Formula  System  Method  Remark  Vertical ionization energy [eV]  Ionization energy (adiabatic) [eV]  Electron affinity (vertical) [eV]  AEA to a weakly bound anionic complex of fragments [eV]  Anion VDE (anion is a weakly bound complex of fragments) [eV]
gaseous InH2(NH3)  name: amminedihydridoindium  CCSD(T)//ωB97X-D3(BJ)  not checked against measurements  6.52  5.62  0.34  1.06  1.93